Relaxed structures from a DFT study of Nb on Pt's site at the 1/2⟨110⟩ edge dislocation in Pt (Fm-3m)

They can include metastable forms and reference structures, such as a clean host or a free molecule. Learned potentials proposed many of the starting structures, and made any amorphous part.

The defect in the dipole's cell (NbPt743), relaxed in PBEsol with the first 508 atoms held:
744
Lattice="43.3988 0 0 0.072 27.0599 2.4003 0 0 9.6012" pbc="T T T"
Pt 17.412 1.173 0.75
Pt 43.316 1.232 0.742
Pt 14.518 1.335 0.722
Pt 2.809 1.381 0.715
Pt 5.726 1.518 0.681
Pt 11.602 1.488 0.688
Pt 8.665 1.58 0.66
Pt 37.28 7.6 0.739
Pt 20.682 7.667 0.737
Pt 40.041 7.738 0.734
Pt 17.937 7.819 0.743
Pt 42.781 7.883 0.747
Pt 40.439 1.08 0.767
Pt 2.082 8.025 0.79
Pt 15.229 7.973 0.779
Pt 12.57 8.113 0.848
Pt 4.732 8.146 0.865
Pt 9.952 8.165 0.94
Pt 7.347 8.165 0.953
Pt 4.16 3.632 1.438
Pt 13.181 3.594 1.448
Pt 7.147 3.736 1.368
Pt 10.206 3.72 1.379
Pt 18.976 3.287 1.53
Pt 16.093 3.446 1.497
Pt 41.762 3.354 1.523
Pt 1.244 3.5 1.489
Pt 27.621 9.682 1.561
Pt 30.361 9.668 1.561
Pt 33.1 9.714 1.558
Pt 24.885 9.754 1.558
Pt 35.837 9.81 1.553
Pt 22.155 9.873 1.556
Pt 38.565 9.943 1.554
Pt 19.439 10.027 1.564
Pt 41.279 10.098 1.567
Pt 16.738 10.197 1.588
Pt 0.58 10.257 1.594
Pt 3.273 10.402 1.622
Pt 14.047 10.358 1.616
Pt 5.969 10.489 1.647
Pt 11.354 10.469 1.641
Pt 38.444 16.843 1.582
Pt 19.589 16.937 1.589
Pt 41.15 17.002 1.604
Pt 0.471 17.15 1.611
Pt 16.879 17.1 1.604
Pt 14.154 17.236 1.605
Pt 3.203 17.269 1.608
Pt 5.941 17.346 1.603
Pt 11.42 17.329 1.602
Pt 8.681 17.368 1.6
Pt 8.66 10.507 1.666
Pt 8.688 5.866 1.974
Pt 5.533 5.843 2.118
Pt 2.531 5.758 2.249
Pt 11.842 5.82 2.151
Pt 40.203 5.492 2.32
Pt 17.694 5.571 2.301
Pt 43.044 5.632 2.295
Pt 14.817 5.712 2.26
Pt 4.418 26.31 2.348
Pt 29.001 11.949 2.362
Pt 26.279 11.996 2.363
Pt 31.724 11.967 2.362
Pt 34.446 12.041 2.363
Pt 23.561 12.097 2.366
Pt 20.851 12.245 2.371
Pt 37.163 12.164 2.366
Pt 39.872 12.318 2.374
Pt 18.147 12.415 2.383
Pt 42.578 12.48 2.388
Pt 1.885 12.632 2.4
Pt 15.444 12.582 2.395
Pt 4.597 12.744 2.408
Pt 12.735 12.714 2.404
Pt 7.311 12.796 2.412
Pt 10.022 12.786 2.411
Pt 39.657 19.212 2.425
Pt 18.365 19.305 2.425
Pt 15.608 19.448 2.42
Pt 42.407 19.356 2.429
Pt 1.774 19.486 2.419
Pt 4.543 19.587 2.405
Pt 7.31 19.64 2.396
Pt 10.076 19.632 2.397
Pt 12.842 19.562 2.407
Pt 42.058 26.018 2.387
Pt 15.921 26.121 2.374
Pt 1.537 26.17 2.368
Pt 13.036 26.275 2.353
Pt 1.36 1.307 3.129
Pt 15.967 1.255 3.136
Pt 13.063 1.415 3.107
Pt 4.264 1.453 3.1
Pt 10.136 1.548 3.07
Pt 7.193 1.566 3.065
Pt 35.895 7.538 3.145
Pt 22.062 7.597 3.141
Pt 19.306 7.742 3.137
Pt 38.662 7.667 3.135
Pt 41.415 7.81 3.138
Pt 41.877 1.156 3.155
Pt 16.577 7.897 3.157
Pt 0.738 7.955 3.165
Pt 13.893 8.047 3.209
Pt 3.413 8.092 3.224
Pt 30.364 14.237 3.151
Pt 24.94 14.33 3.158
Pt 27.652 14.252 3.152
Pt 33.078 14.284 3.155
Pt 35.79 14.391 3.163
Pt 22.232 14.465 3.167
Pt 38.496 14.54 3.175
Pt 19.528 14.634 3.18
Pt 41.202 14.703 3.189
Pt 16.824 14.803 3.191
Pt 0.512 14.858 3.198
Pt 14.113 14.948 3.196
Pt 3.228 14.984 3.2
Pt 11.395 15.045 3.199
Pt 5.949 15.063 3.201
Pt 8.673 15.086 3.201
Pt 40.861 21.53 3.245
Pt 17.132 21.625 3.233
Pt 0.288 21.669 3.225
Pt 3.105 21.793 3.205
Pt 14.31 21.76 3.21
Pt 5.91 21.883 3.187
Pt 8.705 21.911 3.182
Pt 11.502 21.864 3.191
Pt 6.042 8.174 3.312
Pt 11.258 8.158 3.294
Pt 8.649 8.152 3.365
Pt 5.642 3.694 3.805
Pt 8.679 3.743 3.753
Pt 11.704 3.664 3.817
Pt 40.328 3.28 3.936
Pt 17.537 3.367 3.915
Pt 43.2 3.428 3.908
Pt 14.642 3.522 3.876
Pt 2.696 3.568 3.866
Pt 26.252 9.711 3.96
Pt 28.991 9.667 3.962
Pt 31.731 9.684 3.96
Pt 23.519 9.808 3.956
Pt 34.469 9.757 3.956
Pt 20.795 9.947 3.958
Pt 37.202 9.873 3.952
Pt 39.924 10.019 3.959
Pt 18.087 10.111 3.975
Pt 42.631 10.178 3.98
Pt 1.927 10.334 4.009
Pt 15.392 10.281 4.002
Pt 12.701 10.422 4.028
Pt 4.62 10.455 4.034
Pt 37.096 16.764 3.967
Pt 20.938 16.852 3.976
Pt 39.795 16.923 3.995
Pt 18.236 17.021 3.999
Pt 42.508 17.078 4.01
Pt 1.836 17.214 4.011
Pt 15.518 17.173 4.006
Pt 4.572 17.314 4.006
Pt 12.788 17.289 4.004
Pt 7.311 17.365 4.002
Pt 10.051 17.356 4.001
Pt 42.165 23.816 4.018
Pt 15.818 23.917 4.005
Pt 1.624 23.961 3.997
Pt 4.471 24.086 3.977
Pt 12.964 24.055 3.982
Pt 7.304 24.162 3.959
Pt 10.127 24.151 3.961
Pt 7.317 10.505 4.061
Pt 10.005 10.495 4.056
Pt 7.119 5.864 4.41
Pt 10.266 5.852 4.442
Pt 4.008 5.808 4.603
Pt 13.348 5.773 4.622
Pt 38.789 5.422 4.731
Pt 19.116 5.496 4.715
Pt 16.263 5.643 4.684
Pt 41.62 5.563 4.709
Pt 1.079 5.698 4.677
Pt 11.596 26.341 4.74
Pt 5.856 26.368 4.736
Pt 8.725 26.417 4.723
Pt 24.919 12.04 4.765
Pt 27.64 11.965 4.763
Pt 30.363 11.95 4.762
Pt 33.086 11.997 4.763
Pt 35.806 12.097 4.764
Pt 22.205 12.166 4.768
Pt 38.518 12.239 4.769
Pt 19.498 12.329 4.777
Pt 41.225 12.399 4.781
Pt 16.796 12.501 4.79
Pt 0.532 12.559 4.795
Pt 3.24 12.694 4.805
Pt 14.09 12.654 4.8
Pt 5.954 12.777 4.811
Pt 8.666 12.799 4.812
Pt 11.379 12.758 4.808
Pt 38.292 19.139 4.814
Pt 19.736 19.228 4.82
Pt 41.029 19.284 4.829
Pt 0.39 19.424 4.825
Pt 16.989 19.379 4.824
Pt 3.159 19.541 4.813
Pt 14.225 19.51 4.814
Pt 5.927 19.62 4.8
Pt 8.693 19.644 4.795
Pt 11.458 19.604 4.801
Pt 40.621 25.941 4.799
Pt 17.364 26.039 4.785
Pt 0.098 26.094 4.778
Pt 2.978 26.243 4.759
Pt 14.478 26.2 4.764
Pt 43.316 1.232 5.543
Pt 14.518 1.335 5.522
Pt 2.809 1.381 5.516
Pt 5.725 1.518 5.482
Pt 11.602 1.488 5.488
Pt 8.665 1.58 5.461
Pt 37.28 7.6 5.54
Pt 20.682 7.667 5.538
Pt 40.041 7.738 5.535
Pt 17.937 7.819 5.544
Pt 42.781 7.883 5.548
Pt 40.439 1.08 5.568
Pt 17.412 1.173 5.55
Pt 2.082 8.025 5.591
Pt 15.229 7.973 5.579
Pt 12.57 8.113 5.649
Pt 29.008 14.236 5.551
Pt 26.296 14.283 5.555
Pt 31.72 14.253 5.552
Pt 34.434 14.33 5.559
Pt 23.585 14.391 5.563
Pt 20.88 14.547 5.573
Pt 37.144 14.462 5.569
Pt 39.849 14.621 5.582
Pt 18.177 14.72 5.586
Pt 42.556 14.782 5.594
Pt 1.869 14.926 5.6
Pt 15.47 14.881 5.594
Pt 4.588 15.03 5.601
Pt 12.755 15.003 5.598
Pt 7.311 15.082 5.602
Pt 10.034 15.073 5.6
Pt 18.548 21.551 5.645
Pt 42.275 21.6 5.635
Pt 1.698 21.734 5.615
Pt 15.719 21.695 5.622
Pt 4.509 21.844 5.595
Pt 12.904 21.818 5.6
Pt 7.308 21.906 5.583
Pt 10.102 21.896 5.585
Pt 4.732 8.146 5.665
Pt 9.952 8.165 5.741
Pt 39.442 21.459 5.657
Pt 7.347 8.165 5.753
Pt 4.16 3.632 6.238
Pt 13.181 3.594 6.249
Pt 7.147 3.735 6.168
Pt 10.206 3.72 6.18
Pt 18.976 3.287 6.331
Pt 16.093 3.446 6.298
Pt 41.762 3.354 6.324
Pt 1.244 3.5 6.29
Pt 27.621 9.682 6.362
Pt 30.361 9.668 6.362
Pt 33.1 9.714 6.358
Pt 24.885 9.754 6.358
Pt 35.837 9.81 6.354
Pt 22.155 9.873 6.356
Pt 38.565 9.943 6.354
Pt 19.439 10.027 6.365
Pt 41.279 10.098 6.368
Pt 16.738 10.197 6.388
Pt 0.58 10.257 6.395
Pt 3.273 10.402 6.422
Pt 14.048 10.358 6.416
Pt 5.969 10.489 6.448
Pt 11.354 10.469 6.441
Pt 38.444 16.843 6.382
Pt 19.589 16.937 6.389
Pt 41.15 17.002 6.404
Pt 0.471 17.15 6.412
Pt 16.879 17.1 6.404
Pt 14.154 17.236 6.406
Pt 3.203 17.269 6.409
Pt 5.941 17.346 6.404
Pt 11.42 17.329 6.403
Pt 8.681 17.368 6.401
Pt 40.733 23.742 6.43
Pt 17.25 23.84 6.417
Pt 0.196 23.89 6.408
Pt 3.049 24.027 6.387
Pt 14.389 23.989 6.393
Pt 5.89 24.133 6.367
Pt 11.543 24.111 6.371
Pt 8.715 24.169 6.358
Pt 8.66 10.507 6.466
Pt 8.688 5.866 6.775
Pt 5.533 5.843 6.918
Pt 2.531 5.758 7.05
Pt 11.842 5.82 6.951
Pt 40.203 5.492 7.121
Pt 17.694 5.571 7.102
Pt 43.044 5.632 7.095
Pt 14.817 5.712 7.061
Pt 4.418 26.31 7.148
Pt 7.292 26.408 7.126
Pt 10.159 26.393 7.129
Pt 29.001 11.949 7.162
Pt 26.279 11.996 7.164
Pt 31.724 11.967 7.162
Pt 34.446 12.041 7.163
Pt 23.561 12.097 7.166
Pt 20.851 12.245 7.172
Pt 37.163 12.164 7.166
Pt 39.872 12.318 7.175
Pt 18.147 12.415 7.183
Pt 42.578 12.48 7.188
Pt 1.885 12.632 7.2
Pt 15.444 12.582 7.196
Pt 4.597 12.744 7.208
Pt 12.735 12.714 7.205
Pt 7.311 12.796 7.213
Pt 10.022 12.786 7.211
Pt 39.657 19.212 7.225
Pt 18.365 19.305 7.225
Pt 15.608 19.448 7.22
Pt 42.407 19.356 7.229
Pt 1.774 19.486 7.22
Pt 4.543 19.587 7.206
Pt 7.31 19.64 7.197
Pt 10.076 19.632 7.197
Pt 12.842 19.562 7.208
Pt 42.058 26.018 7.188
Pt 15.921 26.121 7.175
Pt 1.537 26.17 7.169
Pt 13.036 26.275 7.153
Pt 1.36 1.307 7.93
Pt 15.967 1.255 7.937
Pt 13.063 1.415 7.907
Pt 4.264 1.453 7.901
Pt 10.136 1.548 7.87
Pt 7.193 1.566 7.866
Pt 35.895 7.538 7.946
Pt 22.062 7.597 7.942
Pt 19.306 7.742 7.938
Pt 38.662 7.667 7.936
Pt 41.415 7.81 7.938
Pt 41.877 1.156 7.956
Pt 16.577 7.897 7.957
Pt 0.738 7.955 7.966
Pt 13.893 8.047 8.01
Pt 3.413 8.092 8.025
Pt 30.364 14.237 7.951
Pt 24.94 14.33 7.959
Pt 27.653 14.252 7.952
Pt 33.078 14.284 7.956
Pt 35.79 14.391 7.964
Pt 22.232 14.465 7.968
Pt 38.496 14.54 7.975
Pt 19.528 14.634 7.98
Pt 41.202 14.703 7.989
Pt 16.824 14.803 7.991
Pt 0.512 14.858 7.998
Pt 14.113 14.948 7.997
Pt 3.228 14.984 8.001
Pt 11.395 15.045 7.999
Pt 5.949 15.063 8.002
Pt 8.673 15.086 8.002
Pt 40.861 21.53 8.046
Pt 17.132 21.625 8.033
Pt 0.288 21.669 8.025
Pt 3.105 21.793 8.005
Pt 14.31 21.76 8.011
Pt 5.91 21.883 7.988
Pt 8.705 21.911 7.982
Pt 11.502 21.864 7.991
Pt 6.042 8.174 8.112
Pt 11.258 8.158 8.095
Pt 8.649 8.152 8.166
Pt 5.642 3.694 8.605
Pt 8.679 3.743 8.554
Pt 11.704 3.664 8.617
Pt 40.328 3.28 8.737
Pt 17.537 3.367 8.716
Pt 43.2 3.428 8.709
Pt 14.642 3.523 8.676
Pt 2.696 3.568 8.667
Pt 26.252 9.711 8.76
Pt 28.991 9.667 8.763
Pt 31.731 9.684 8.761
Pt 23.519 9.808 8.757
Pt 34.469 9.757 8.756
Pt 20.795 9.947 8.759
Pt 37.202 9.873 8.753
Pt 39.924 10.019 8.759
Pt 18.087 10.111 8.775
Pt 42.631 10.178 8.78
Pt 1.927 10.334 8.809
Pt 15.392 10.281 8.803
Pt 12.701 10.422 8.828
Pt 4.62 10.455 8.834
Pt 37.096 16.764 8.768
Pt 20.938 16.852 8.777
Pt 39.795 16.923 8.795
Pt 18.236 17.021 8.799
Pt 42.508 17.078 8.81
Pt 1.836 17.214 8.811
Pt 15.518 17.173 8.807
Pt 4.572 17.314 8.806
Pt 12.788 17.289 8.805
Pt 7.311 17.365 8.802
Pt 10.051 17.356 8.802
Pt 42.165 23.816 8.819
Pt 15.818 23.917 8.805
Pt 1.624 23.961 8.798
Pt 4.471 24.086 8.777
Pt 12.964 24.055 8.782
Pt 7.304 24.162 8.76
Pt 10.127 24.151 8.762
Pt 7.317 10.505 8.862
Pt 10.005 10.495 8.857
Pt 7.119 5.864 9.211
Pt 10.266 5.852 9.242
Pt 4.008 5.808 9.403
Pt 13.348 5.773 9.423
Pt 38.789 5.422 9.531
Pt 19.116 5.496 9.516
Pt 16.263 5.643 9.485
Pt 41.62 5.563 9.51
Pt 1.079 5.698 9.477
Pt 11.596 26.341 9.541
Pt 5.856 26.368 9.536
Pt 8.725 26.417 9.523
Pt 24.919 12.04 9.565
Pt 27.64 11.965 9.563
Pt 30.363 11.95 9.562
Pt 33.086 11.997 9.563
Pt 35.806 12.097 9.564
Pt 22.205 12.166 9.569
Pt 38.518 12.239 9.57
Pt 19.498 12.329 9.577
Pt 41.225 12.399 9.581
Pt 16.796 12.501 9.59
Pt 0.532 12.559 9.595
Pt 3.24 12.694 9.605
Pt 14.09 12.654 9.601
Pt 5.954 12.777 9.611
Pt 8.666 12.799 9.613
Pt 11.379 12.758 9.609
Pt 38.292 19.139 9.614
Pt 19.736 19.228 9.62
Pt 41.029 19.284 9.63
Pt 0.39 19.424 9.626
Pt 16.989 19.379 9.625
Pt 3.159 19.541 9.613
Pt 14.225 19.51 9.614
Pt 5.927 19.62 9.6
Pt 8.693 19.644 9.596
Pt 11.458 19.604 9.602
Pt 40.621 25.941 9.599
Pt 17.364 26.039 9.586
Pt 0.098 26.094 9.578
Pt 2.978 26.243 9.559
Pt 14.478 26.2 9.565
Pt 29.008 14.236 10.351
Pt 26.296 14.283 10.355
Pt 31.721 14.253 10.353
Pt 34.434 14.33 10.359
Pt 23.585 14.391 10.363
Pt 20.88 14.547 10.374
Pt 37.144 14.462 10.369
Pt 39.849 14.621 10.383
Pt 18.177 14.72 10.386
Pt 42.556 14.782 10.395
Pt 1.869 14.926 10.4
Pt 15.47 14.881 10.395
Pt 4.588 15.03 10.401
Pt 12.755 15.003 10.398
Pt 7.311 15.082 10.402
Pt 10.034 15.073 10.401
Pt 18.548 21.551 10.445
Pt 42.275 21.6 10.436
Pt 1.698 21.734 10.415
Pt 15.719 21.695 10.422
Pt 4.509 21.844 10.396
Pt 12.904 21.818 10.4
Pt 7.308 21.906 10.383
Pt 10.102 21.896 10.385
Pt 39.443 21.459 10.458
Pt 40.733 23.742 11.23
Pt 17.25 23.84 11.217
Pt 0.196 23.89 11.208
Pt 3.049 24.027 11.188
Pt 14.389 23.989 11.194
Pt 5.89 24.133 11.167
Pt 11.543 24.111 11.171
Pt 8.715 24.169 11.158
Pt 7.292 26.408 11.927
Pt 10.159 26.393 11.93
Pt 23.442 7.537 0.748
Pt 26.079 0.703 0.819
Pt 31.79 0.658 0.826
Pt 23.195 0.842 0.79
Pt 34.668 0.774 0.798
Pt 37.557 0.925 0.787
Pt 20.302 1.007 0.775
Pt 26.21 7.441 0.759
Pt 28.977 7.397 0.762
Pt 31.744 7.414 0.763
Pt 34.513 7.487 0.753
Pt 28.937 0.64 0.864
Pt 38.894 3.204 1.547
Pt 27.671 16.543 1.511
Pt 30.36 16.529 1.503
Pt 24.973 16.621 1.537
Pt 33.057 16.571 1.529
Pt 27.534 2.901 1.602
Pt 30.366 2.881 1.606
Pt 33.195 2.942 1.588
Pt 24.698 2.991 1.579
Pt 21.848 3.126 1.555
Pt 36.035 3.058 1.567
Pt 35.75 16.689 1.552
Pt 22.283 16.768 1.562
Pt 29.032 18.891 2.202
Pt 31.639 18.856 2.248
Pt 20.533 5.42 2.328
Pt 37.378 5.352 2.341
Pt 26.424 18.879 2.281
Pt 34.267 18.933 2.335
Pt 28.963 5.143 2.368
Pt 26.162 5.181 2.369
Pt 31.761 5.151 2.374
Pt 34.565 5.232 2.363
Pt 23.352 5.284 2.353
Pt 23.784 19 2.36
Pt 36.938 19.068 2.395
Pt 21.096 19.152 2.407
Pt 24.616 25.631 2.436
Pt 33.37 25.566 2.446
Pt 36.292 25.714 2.431
Pt 21.7 25.792 2.419
Pt 39.182 25.866 2.413
Pt 18.807 25.957 2.399
Pt 27.556 25.498 2.465
Pt 30.424 25.467 2.472
Pt 27.501 0.646 3.245
Pt 30.372 0.621 3.25
Pt 33.243 0.715 3.219
Pt 24.626 0.772 3.21
Pt 36.116 0.85 3.196
Pt 21.746 0.925 3.186
Pt 38.998 1.002 3.177
Pt 18.858 1.09 3.162
Pt 27.593 7.411 3.163
Pt 30.361 7.397 3.165
Pt 33.128 7.442 3.159
Pt 24.827 7.481 3.154
Pt 22.844 21.337 3.298
Pt 35.121 21.271 3.319
Pt 38.015 21.393 3.272
Pt 19.971 21.478 3.259
Pt 25.806 21.219 3.394
Pt 32.101 21.183 3.462
Pt 28.966 21.152 3.646
Pt 20.414 3.205 3.944
Pt 29.016 16.525 3.896
Pt 31.71 16.538 3.914
Pt 26.319 16.568 3.925
Pt 34.405 16.622 3.94
Pt 23.627 16.689 3.949
Pt 26.121 2.935 3.99
Pt 28.95 2.883 3.992
Pt 31.775 2.898 3.997
Pt 34.613 2.996 3.98
Pt 23.276 3.056 3.97
Pt 37.464 3.13 3.958
Pt 39.294 23.668 4.045
Pt 18.689 23.762 4.031
Pt 33.487 23.395 4.127
Pt 24.483 23.455 4.109
Pt 36.406 23.525 4.077
Pt 21.575 23.605 4.062
Pt 27.447 23.325 4.16
Pt 30.501 23.304 4.184
Pt 27.729 18.853 4.633
Pt 30.336 18.858 4.61
Pt 21.946 5.349 4.74
Pt 25.109 18.931 4.724
Pt 32.949 18.879 4.695
Pt 27.566 5.145 4.773
Pt 30.359 5.129 4.776
Pt 24.762 5.226 4.762
Pt 33.158 5.184 4.77
Pt 35.969 5.288 4.752
Pt 35.596 18.999 4.768
Pt 22.445 19.075 4.786
Pt 34.84 25.641 4.849
Pt 23.151 25.713 4.839
Pt 37.734 25.789 4.823
Pt 20.257 25.875 4.81
Pt 28.99 25.459 4.899
Pt 31.948 25.512 4.887
Pt 26.04 25.561 4.874
Pt 23.444 7.534 5.547
Pt 26.072 0.708 5.62
Pt 31.799 0.662 5.627
Pt 23.186 0.848 5.603
Pt 34.679 0.781 5.612
Pt 37.563 0.927 5.589
Pt 20.297 1.008 5.577
Pt 26.211 7.437 5.559
Pt 28.977 7.392 5.565
Pt 31.743 7.409 5.562
Pt 34.512 7.485 5.552
Pt 28.939 0.61 5.657
Pt 24.29 21.273 5.722
Pt 36.581 21.331 5.691
Pt 21.399 21.408 5.676
Pt 33.666 21.222 5.753
Pt 27.326 21.176 5.891
Pt 30.56 21.156 5.967
Pt 38.896 3.205 6.348
Pt 27.669 16.534 6.309
Pt 30.361 16.519 6.3
Pt 24.972 16.618 6.337
Pt 33.059 16.568 6.329
Pt 27.54 2.89 6.4
Pt 30.36 2.871 6.404
Pt 33.191 2.941 6.391
Pt 24.702 2.991 6.381
Pt 21.845 3.129 6.358
Pt 36.039 3.061 6.37
Pt 35.751 16.689 6.353
Pt 22.283 16.768 6.362
Pt 20.13 23.684 6.447
Pt 25.962 23.388 6.55
Pt 23.03 23.533 6.493
Pt 34.95 23.465 6.511
Pt 37.854 23.597 6.461
Pt 28.963 23.261 6.57
Pt 32.001 23.338 6.571
Pt 29.034 18.859 6.998
Pt 20.532 5.421 7.128
Pt 37.378 5.353 7.141
Pt 31.639 18.84 7.05
Pt 26.423 18.868 7.082
Pt 34.267 18.935 7.136
Pt 28.963 5.127 7.178
Pt 31.759 5.15 7.176
Pt 26.164 5.18 7.17
Pt 34.562 5.232 7.162
Pt 23.355 5.284 7.152
Pt 23.781 18.998 7.159
Pt 36.939 19.067 7.195
Pt 21.095 19.151 7.208
Pt 36.294 25.718 7.243
Pt 21.699 25.796 7.23
Pt 39.182 25.865 7.21
Pt 18.807 25.957 7.196
Pt 27.556 25.487 7.313
Pt 30.427 25.451 7.32
Pt 24.612 25.637 7.278
Pt 33.378 25.574 7.29
Pt 27.535 0.647 8.033
Pt 30.34 0.622 8.039
Pt 33.216 0.709 8.012
Pt 24.651 0.767 8.003
Pt 21.741 0.926 7.987
Pt 36.121 0.851 7.998
Pt 39.003 1.004 7.98
Pt 18.853 1.092 7.965
Pt 27.594 7.409 7.962
Pt 30.361 7.395 7.964
Pt 33.128 7.444 7.957
Pt 24.827 7.483 7.953
Pt 22.837 21.339 8.101
Pt 35.133 21.274 8.123
Pt 38.013 21.393 8.074
Pt 19.973 21.479 8.06
Pt 25.742 21.199 8.166
Pt 32.196 21.161 8.215
Pt 28.94 21.14 8.348
Pt 20.413 3.206 8.745
Pt 29.016 16.522 8.701
Pt 31.708 16.537 8.717
Pt 26.321 16.567 8.726
Pt 34.405 16.622 8.741
Pt 23.628 16.688 8.749
Pt 28.951 2.879 8.812
Pt 31.785 2.914 8.805
Pt 26.112 2.95 8.798
Pt 34.612 2.995 8.778
Pt 23.277 3.054 8.767
Pt 37.466 3.131 8.759
Pt 39.298 23.667 8.843
Pt 18.685 23.76 8.83
Pt 33.465 23.403 8.947
Pt 24.507 23.46 8.924
Pt 36.41 23.53 8.884
Pt 21.573 23.608 8.867
Pt 27.489 23.313 8.977
Pt 30.456 23.274 8.994
Pt 27.731 18.856 9.431
Pt 30.334 18.865 9.408
Pt 21.943 5.349 9.54
Pt 25.109 18.926 9.527
Pt 32.948 18.875 9.5
Pt 30.364 5.136 9.577
Pt 24.751 5.239 9.566
Pt 27.561 5.151 9.574
Pt 33.169 5.197 9.574
Pt 35.972 5.289 9.552
Pt 35.596 18.999 9.569
Pt 22.447 19.075 9.588
Pt 23.149 25.716 9.642
Pt 37.751 25.792 9.625
Pt 20.241 25.876 9.611
Nb 28.995 25.455 9.69
Pt 31.853 25.501 9.688
Pt 26.13 25.554 9.677
Pt 34.843 25.646 9.654
Pt 24.31 21.271 10.536
Pt 36.578 21.33 10.496
Pt 21.401 21.407 10.479
Pt 33.639 21.22 10.574
Pt 27.358 21.172 10.687
Pt 30.515 21.153 10.758
Pt 20.125 23.683 11.245
Pt 25.966 23.373 11.344
Pt 23.026 23.527 11.281
Pt 34.952 23.458 11.3
Pt 37.858 23.596 11.26
Pt 28.961 23.285 11.367
Pt 31.987 23.32 11.365
